Calculated properties

| compound | symmetry | case | theory | shortest N-Al interatomic distance [Å] |
|---|---|---|---|---|
| cubic PtAl₂ | Fm-3m | nitrogen at an interstitial site (Nᵢ), non-ground-state low-energy site, N with CN 4 (Al), host Pt off-site, d = 0.94 Å from nearest ideal Pt site | DFT (r2SCAN) | 1.92 |